Simulation summary

SiC (P6_3mc) (4H polytype, in tension along [2-1-13], other stresses relaxed) was studied in r²SCAN (remark: on a k-mesh that may miss the band edges), where its theoretical band gap (at 0% tensile strain) equals 2.61 eV, its theoretical band gap (at 1% tensile strain) equals 2.54 eV, its theoretical band gap (at 2.5% tensile strain) equals 2.44 eV, its theoretical band gap (at 5% tensile strain) equals 2.23 eV, its theoretical band gap (at 7.5% tensile strain) equals 2.00 eV and its theoretical band gap (at 10% tensile strain) equals 1.77 eV. An ordered alloy with Sn on 1 of 16 Si sites in Si (Fd-3m) (neutral Si15Sn cell of symmetry F-43m, in tension along [111], other stresses relaxed) was studied in r²SCAN (remark: on a coarse k-mesh that may miss the band edges), where its band gap (from the highest filled to the lowest empty level, so zero if the guest adds carriers, at r2SCAN's highest stress) equals 0.00 eV. a (-112) twinning interface in monoclinic ZrO2 was studied in r²SCAN (remark: from thin grains and few k-points, so it can be tenths of an eV off; the two grains' band edges are offset, which narrows the gap; a lower structure may exist; may depend on the cell's size), where its theoretical band gap equals 3.97 eV. Within HSE06 on r2SCAN geometries, GaN (P63mc) (wurtzite structure, under a constant hydrostatic pressure of 8 GPa, in tension along [2-1-10], other stresses relaxed, stress and strain counted from the hydrostatic state) (remark: on a coarse k-mesh that may miss the band edges) is found to have a band gap (at r2SCAN's highest stress) of 2.25 eV. free-standing monolayer 2H-WS2 was studied in G0W0 from r2SCAN, where its theoretical band gap equals 2.70 eV. An ordered alloy with Zn on 1 of 8 Ga sites in GaAs (F-43m) (neutral Ga7ZnAs8 cell of symmetry F-43m, in tension along [111], other stresses relaxed) was studied in r²SCAN (remark: on a k-mesh that may miss the band edges), where its theoretical band gap (from the highest filled to the lowest empty level, so zero if the guest adds carriers, at 12.5% tensile strain) equals 0.00 eV, its theoretical band gap (from the highest filled to the lowest empty level, so zero if the guest adds carriers, at 15% tensile strain) equals 0.00 eV, its theoretical band gap (from the highest filled to the lowest empty level, so zero if the guest adds carriers, at 16.5% tensile strain) equals 0.00 eV, its theoretical band gap (from the highest filled to the lowest empty level, so zero if the guest adds carriers, at 17.5% tensile strain) equals 0.00 eV, its theoretical band gap (from the highest filled to the lowest empty level, so zero if the guest adds carriers, at 18.8% tensile strain) equals 0.00 eV and its theoretical band gap (from the highest filled to the lowest empty level, so zero if the guest adds carriers, at 20% tensile strain) equals 0.00 eV. the Σ7 (321)[-111] symmetric tilt grain boundary in rock-salt MgO was studied in HSE (remark: from thin grains and few k-points, so it can be tenths of an eV off; the two grains' band edges are offset, which narrows the gap), where its theoretical band gap equals 4.69 eV, its highest occupied level relative to the bulk valence band maximum equals 0.51 eV and its lowest empty level relative to the bulk conduction band minimum equals -1.31 eV. indium phosphide (InP) (F-43m) (in compression along [111], other stresses relaxed) was studied in HSE06 on r2SCAN geometries (remark: on a coarse k-mesh that may miss the band edges), where its band gap (at r2SCAN's highest stress) equals 0.00 eV. lithium niobium oxide (LiNbO3) (R3c) (LiNbO3-type structure, in tension along [10-1-1], other stresses relaxed) was studied in r²SCAN (remark: on a k-mesh that may miss the band edges), where its theoretical band gap (at 10% tensile strain) equals 3.64 eV, its theoretical band gap (at 11.2% tensile strain) equals 3.60 eV and its theoretical band gap (at 12.5% tensile strain) equals 3.56 eV. Within r²SCAN, Ge (Fd-3m) (in compression along [100], other stresses relaxed) (remark: on a k-mesh that may miss the band edges) is found to have a theoretical band gap (at 10% compressive strain) of 0.00 eV, a theoretical band gap (at 12% compressive strain) of 0.00 eV, a theoretical band gap (at 14% compressive strain) of 0.00 eV, a theoretical band gap (at 16% compressive strain) of 0.00 eV, a theoretical band gap (at 18% compressive strain) of 0.00 eV and a theoretical band gap (at 20% compressive strain) of 0.00 eV. AlAs (F-43m) (in tension along [111], other stresses relaxed) was studied in HSE06 on r2SCAN geometries (remark: on a coarse k-mesh that may miss the band edges), where its band gap (at r2SCAN's highest stress) equals 0.77 eV. TiO2 (P42/mnm) (rutile-type structure) was studied in r²SCAN (remark: on a k-mesh that may miss the band edges), where its theoretical band gap equals 2.21 eV. Experiment gives TiO2 (P42/mnm) a band gap of 3.05 eV (rutile, 298 K). Within HSE06 on r2SCAN geometries, lithium tantalum oxide (LiTaO3) (R3c) (LiNbO3-type structure, in shear on (0001) along [1-100], other stresses relaxed) (remark: on a coarse k-mesh that may miss the band edges) is found to have a band gap (at r2SCAN's highest stress) of 5.43 eV. Within r²SCAN, lanthanum oxide (La2O3) (P-3m1) (A-type structure, in tension along [0001], other stresses relaxed) (remark: on a k-mesh that may miss the band edges) is found to have a theoretical band gap (at 0% tensile strain) of 4.22 eV, a theoretical band gap (at 1% tensile strain) of 4.25 eV, a theoretical band gap (at 2.5% tensile strain) of 4.29 eV, a theoretical band gap (at 5% tensile strain) of 4.29 eV, a theoretical band gap (at 7.5% tensile strain) of 4.26 eV and a theoretical band gap (at 10% tensile strain) of 4.25 eV. free-standing monolayer 2H-MoSe2 was studied in HSE, where its theoretical band gap equals 1.98 eV. Within HSE06 on r2SCAN geometries, BN (F-43m) (in tension along [111], other stresses relaxed) (remark: on a coarse k-mesh that may miss the band edges) is found to have a band gap (at r2SCAN's highest stress) of 5.38 eV. aluminum nitride (AlN) (P6_3mc) (wurtzite structure, under a constant hydrostatic pressure of 8 GPa, in shear on (0001) along [1-100], other stresses relaxed, stress and strain counted from the hydrostatic state) was studied in HSE06 on r2SCAN geometries (remark: on a coarse k-mesh that may miss the band edges), where its band gap (at r2SCAN's highest stress) equals 4.72 eV. hafnium oxide (HfO2) (P2_1/c) (baddeleyite structure, axes a < b < c, β = 100°, in tension along [010], other stresses relaxed) was studied in HSE06 on r2SCAN geometries (remark: on a coarse k-mesh that may miss the band edges), where its band gap (at r2SCAN's highest stress) equals 5.16 eV. Al2O3 (R-3c) (corundum-type structure, in biaxial tension in (0001), equal strains in the plane, free along its normal) was studied in r²SCAN (remark: on a k-mesh that may miss the band edges), where its theoretical band gap (at 0% biaxial strain) equals 7.19 eV, its theoretical band gap (at 0.8% biaxial strain) equals 6.93 eV, its theoretical band gap (at 2% biaxial strain) equals 6.55 eV, its theoretical band gap (at 4% biaxial strain) equals 5.92 eV, its theoretical band gap (at 6% biaxial strain) equals 5.31 eV and its theoretical band gap (at 8% biaxial strain) equals 4.73 eV. SiO2 (P3_121) (α-quartz structure, in compression along [0001], other stresses relaxed) was studied in HSE06 on r2SCAN geometries (remark: past the first instability in r2SCAN; on a coarse k-mesh that may miss the band edges), where its band gap (at r2SCAN's highest stress) equals 7.02 eV. Within G0W0 from r2SCAN, free-standing monolayer GaS is found to have a theoretical band gap of 4.25 eV. C (Fd-3m) (in uniaxial strain normal to (110), lateral lattice held) was studied in r²SCAN (remark: past the first instability in r2SCAN; on a coarse k-mesh that may miss the band edges), where its band gap (at r2SCAN's highest stress) equals 0.00 eV. free-standing monolayer SnO was studied in dielectric-dependent range-separated hybrid r2SCAN, where its theoretical band gap equals 5.62 eV. An unsupported nanowire of diameter 0.57 nm with its axis along [100], made of molybdenum nitride (Mo2N) (I4_1/amd) (9 atoms per repeat, as Mo6N3) was studied in r²SCAN (remark: partly reconstructed from the ideal cut; magnetic here, unlike the bulk, perhaps spuriously), where its theoretical band gap equals 0.18 eV. Measurements on undoped Mo2N (phase not stated) find a band gap of 0 eV (a metal, no gap). Within dielectric-dependent range-separated hybrid r2SCAN, free-standing monolayer InSe is found to have a theoretical band gap of 3.18 eV. free-standing monolayer 2H-MoTe2 was studied in HSE, where its theoretical band gap equals 1.57 eV. Within G0W0 from r2SCAN, free-standing monolayer GaSe is found to have a theoretical band gap of 3.68 eV. Within r²SCAN, gallium oxide (Ga2O3) (C2/m) (β-gallia-type structure, axes b < c < a, β = 104°, in shear on (100) along [011], other stresses relaxed) (remark: on a k-mesh that may miss the band edges) is found to have a theoretical band gap (at 0% shear strain) of 2.96 eV, a theoretical band gap (at 1.4% shear strain) of 2.96 eV, a theoretical band gap (at 3.5% shear strain) of 2.92 eV, a theoretical band gap (at 7% shear strain) of 2.82 eV, a theoretical band gap (at 10.5% shear strain) of 2.68 eV and a theoretical band gap (at 14% shear strain) of 2.52 eV. Within r²SCAN, BAs (F-43m) (in tension along [110], other stresses relaxed) (remark: on a k-mesh that may miss the band edges) is found to have a theoretical band gap (at 12.5% tensile strain) of 0.00 eV, a theoretical band gap (at 15% tensile strain) of 0.00 eV, a theoretical band gap (at 17.5% tensile strain) of 0.00 eV, a theoretical band gap (at 20% tensile strain) of 0.00 eV, a theoretical band gap (at 22.5% tensile strain) of 0.00 eV and a theoretical band gap (at 25% tensile strain) of 0.00 eV.